Calculations on the V_{Se}⁰ defect (next to 6 Sc) in CaSc4Se5 [C2/m, No. 12] (30 atoms per supercell) with DFT (PBEsol) yield a density of states within about 0.4 eV of the Fermi level of 0.555 states/eV per atom.
Calculations on Sc2Mn3Fe [P63/mmc, No. 194] with DFT (r2SCAN) yield a density of states within about 0.4 eV of the Fermi level of 0.976 states/eV per atom, a spin polarisation near the Fermi level of -13.23 % and a largest spin moment on one atom of 2.332 μB.
Calculations on the As_{i}⁰ defect in La2Co4Ge3As [P4mm, No. 99] (30 atoms per supercell) with r2SCAN+rVV10 yield a density of states within about 0.4 eV of the Fermi level of 0.559 states/eV per atom, a spin polarisation near the Fermi level of -10.36 %, a net spin moment of the cell of 10.14 μB and a largest spin moment on one atom of 1.060 μB.
Calculations on the Hf_{Y} defect (12-fold site) in Y4O [Pm-3m, No. 221] (1 in every 32 substituted) with DFT (r2SCAN) yield a density of states within about 0.4 eV of the Fermi level of 1.170 states/eV per atom.
Calculations on Sc4CSe3 [I4/mmm, No. 139] with DFT (PBEsol) yield a density of states within about 0.4 eV of the Fermi level of 0.399 states/eV per atom, a shear modulus (Hill average) of 61.08 GPa, a Young's modulus (Hill average) of 151.0 GPa, an elastic constant C11 of 237.7 GPa, an elastic constant C12 of 31.39 GPa and an elastic constant C13 of 37.18 GPa.
Calculations on HfZrCu2Sn4 [P4mm, No. 99] with r2SCAN+SOC yield a density of states within about 0.4 eV of the Fermi level of 0.396 states/eV per atom.
Calculations on a neutral Ga interstitial in Ca2ZnGa6 [C2/m] (36-atom cell) with DFT (r2SCAN) yield a density of states within about 0.4 eV of the Fermi level of 0.287 states/eV per atom.
With DFT-LDA, we obtain for W3VS5Se3 [P3m1, No. 156] a density of states within about 0.4 eV of the Fermi level of 0.246 states/eV per atom.
Calculations on the Co_{Rh} defect in CaYRh4Ge4 [Cmmm, No. 65] (1 in every 12 substituted) with DFT-LDA yield a density of states within about 0.4 eV of the Fermi level of 0.476 states/eV per atom.
With optB88-vdW, we obtain for LaPt2PdSi2 [C2/m, No. 12] a density of states within about 0.4 eV of the Fermi level of 0.499 states/eV per atom.
With optB88-vdW, we obtain for the Ta_{Mo}⁰ defect (site 2 of 2) in TaWMo2N4 [C2, No. 5] (24 atoms per supercell) a density of states within about 0.4 eV of the Fermi level of 0.488 states/eV per atom.
Calculations on In substituting for Sb in Hf6IrSb2 [P31m] (1 in 6) with optB88-vdW yield a density of states within about 0.4 eV of the Fermi level of 0.727 states/eV per atom.
With DFT (r2SCAN), we obtain for the C_{i}⁰ defect in Ti3Pd2Al2 [R-3m, No. 166] (28 atoms per supercell) a density of states within about 0.4 eV of the Fermi level of 0.533 states/eV per atom, a spin polarisation near the Fermi level of 22.79 %, a net spin moment of the cell of 14.71 μB and a largest spin moment on one atom of 1.175 μB.
Calculations on Sc6InS4 [P21/m] with DFT (PBEsol) yield a density of states within about 0.4 eV of the Fermi level of 0.560 states/eV per atom.
Calculations on Si7C5 [Pm, No. 6] with DFT (PBEsol) yield a density of states within about 0.4 eV of the Fermi level of 0.168 states/eV per atom.
Calculations on the Pb_{Ta} defect in Ta2Nb2MoP5 [P-6m2, No. 187] (1 in every 6 substituted) with r2SCAN+SOC yield a density of states within about 0.4 eV of the Fermi level of 0.336 states/eV per atom.
Calculations on Zr4IrGa [I422, No. 97] with DFT (PBEsol) yield a density of states within about 0.4 eV of the Fermi level of 1.058 states/eV per atom.
With HISS, we obtain for In substituting for Pd in PdTe2 [P-3m1] (1 in 9) a density of states within about 0.4 eV of the Fermi level of 0.384 states/eV per atom.
Calculations on CaCu4Si3 [P4/mmm, No. 123] with r2SCAN+SOC yield a density of states within about 0.4 eV of the Fermi level of 0.350 states/eV per atom.
With DFT (r2SCAN), we obtain for Sc substituting for Ti in Ti2Mo2Ru [I4/mmm] (1 in 10) a density of states within about 0.4 eV of the Fermi level of 0.576 states/eV per atom.
Calculations on the Pt_{La}⁰ defect (site 6 of 7) in La7RuPt4 [Cm, No. 8] (36 atoms per supercell) with hybrid DFT (HSE06) yield a density of states within about 0.4 eV of the Fermi level of 0.554 states/eV per atom.
With TM, we obtain for CoPt5Ni4 [P4/mmm, No. 123] a density of states within about 0.4 eV of the Fermi level of 1.209 states/eV per atom, a spin polarisation near the Fermi level of -43.36 % and a largest spin moment on one atom of 1.959 μB.
With DFT (PBEsol), we obtain for the Ni_{Ir} defect in La2Ir3Ga [R-3m, No. 166] (1 in every 12 substituted) a density of states within about 0.4 eV of the Fermi level of 0.567 states/eV per atom.
With HSE12, we obtain for the V_{Y}⁰ defect in YMnSi [Pnma, No. 62] (24 atoms per supercell) a density of states within about 0.4 eV of the Fermi level of 0.369 states/eV per atom, a spin polarisation near the Fermi level of 8.64 %, a net spin moment of the cell of 0.716 μB and a largest spin moment on one atom of 4.316 μB.
With DFT-LDA, we obtain for the Y_{La} defect in LaZnAl [P4/nmm, No. 129] (dopant: Y, 12.5%) a density of states within about 0.4 eV of the Fermi level of 0.815 states/eV per atom.
Calculations on the Ti_{Ta} defect in Ta2Ir2Au [P4/mbm, No. 127] (dopant: Ti, 25%) with hybrid DFT (HSE06) yield a density of states within about 0.4 eV of the Fermi level of 0.417 states/eV per atom.
Calculations on the V_{Sc}⁰ defect (14-fold site) in Y2Sc2O [P4/mmm, No. 123] (30 atoms per supercell) with TM yield a density of states within about 0.4 eV of the Fermi level of 1.218 states/eV per atom.
Calculations on Sc3Ni2Cu3 [P-62m, No. 189] with DFT (r2SCAN) yield a density of states within about 0.4 eV of the Fermi level of 0.681 states/eV per atom.
Calculations on B substituting for Te in Hf3Te2 [I4/mmm] (25% B) with hybrid DFT (HSE06) yield a density of states within about 0.4 eV of the Fermi level of 0.298 states/eV per atom.
With MS-B86bl, we obtain for Ag2Cu [P3m1, No. 156] a density of states within about 0.4 eV of the Fermi level of 0.273 states/eV per atom.
With r2SCAN+D3(BJ), we obtain for Ge substituting for S in famatinite Cu3SbS4 [I-42m] (1 in 16) a density of states within about 0.4 eV of the Fermi level of 0.292 states/eV per atom.
With hybrid DFT (HSE06), we obtain for the Co_{Ga} defect (site 2 of 3) in In3Ga3N4As2 [P3m1, No. 156] (1 in every 9 substituted) a density of states within about 0.4 eV of the Fermi level of 0.088 states/eV per atom, a spin polarisation near the Fermi level of -0.61 %, a net spin moment of the cell of 2.969 μB and a largest spin moment on one atom of 2.650 μB.